| Formula | Symmetry | Case | Theory | Calculated band gap [eV] |
|---|---|---|---|---|
| Ni12AlP3 | P4/mmm | +1.6% biaxial strain in the (100) plane | vdW-DF3-opt2 | 0.0 |